a-In-Ga-O (cation ratio In:Ga = 3:1), In atom (neighbours O at 2.06, 2.16, 2.23 and 2.27 Å; H at 1.87 Å; nearest metal In at 3.13 Å; 1.87 Å from the defect) at an O vacancy with one H 2.3 Å away (charge -1; as H on metal; the missing O was bonded to 3 In; the metals nearest to the vacant site are In at 1.3 Å, In at 2.0 Å, In at 2.5 Å, In at 3.7 Å and In at 3.8 Å) / HSE06 on r²SCAN geometries (remark: such values missed their lab check, which had only other elements; a learned potential made the glass; the structure isn't a minimum in HSE06; it may ionize in a larger cell; metals trap two of the electrons, and in HSE06 such forms are almost never as stable as charge +1; the sign means little, as η is near 1) / C_Q(¹¹⁵In): 297 MHz / quadrupolar asymmetry: 0.89
O vacancy in the near-interface region of SiO2 on polar-face Al0.25Ga0.75N, 5.9 Å into the amorphous SiO2 from interface 1, the metal face, (0001), of Al0.25Ga0.75N against SiO2, total charge 0, reaction: among the atoms of Si-Si + H2, a step that breaks H-H and forms Si-H and Si-H / r²SCAN + transition-state theory with a kT/h prefactor (remark: one path at one site in one model; a more direct path may be much lower; may include a change elsewhere in the stack; the reactants have a lower arrangement; not checked against measurements) / log₁₀ of the forward reaction rate (s⁻¹) including zero-point energy at 125 °C: -6.6 / log₁₀ of the forward reaction rate (s⁻¹) including zero-point energy at 400 °C: 1.6
hydroxylated (101) surface of α-cristobalite SiO2, 4.9 OH nm⁻², all single silanols, reaction O-WCl4* + H2 → O-WHCl3* + HCl (co-reactant's ligand exchange; following O-H* + WCl5 → O-WCl4* + HCl; the grafted W is bonded to one O and one OH of the surface), 1.63 nm² slab cell / rev-vdW-DF2//r²SCAN+rVV10 (remark: not checked against measurements) / adsorption energy of the reactant before it reacts (negative values mean binding): -0.08 eV / energy change on going from the separated reactants to the separated products: 1.05 eV / E(separated products, best site found) − E(separated reactants): 1.01 eV / reaction energy from separated reactants to adsorbed products, before desorption: 0.82 eV / desorption energy of the gas-phase product: 0.23 eV
H interstitial in amorphous In-Al-Zn-O (In:Al:Zn = 3:1:2), independent structural model 4 with 154 atoms / DD-PBE0 + transition-state theory with r²SCAN prefactors (remark: a learned potential made the glass; the activation energy is too high, to judge by measurements on In-Ga-Zn oxides) / log10 diffusion coefficient (cm²/s) of the defect with charge +1 at T = 100 °C: -20.7 / log10 diffusion coefficient (cm²/s) of the defect with charge +1 at T = 200 °C: -16.7 / log10 diffusion coefficient (cm²/s) of the defect with charge +1 at T = 300 °C: -14.1 / log10 diffusion coefficient (cm²/s) of the defect with charge +1 at T = 400 °C: -12.3